DFT results

Ag3Al (space group Cmmm) by r2SCAN+SOC -> calculated bandgap 0.0 eV
ordered PbSi0.25Ge0.75 (space group P3m1, #156) by MS-B86bl (remark: doubtful: it includes the strain energy of another functional's geometry) -> enthalpy of formation 0.3 eV/atom